Calculations on Na2AgPS4 (Pmn21) with a learned potential yield a height above the crystal of the lowest other structure that a search finds, as a learned potential, and not DFT, relaxes both of -27 meV per atom. Calculations on the barium tin sulfide Ba3SnS (R3c) with a learned potential yield a height above the crystal of the lowest other structure that a search finds, as a learned potential, and not DFT, relaxes both of -47 meV per atom. Calculations on MnAg2 intermetallic (Immm) with a learned potential yield a height above the crystal of the lowest other structure that a search finds, as a learned potential, and not DFT, relaxes both of -1 meV per atom.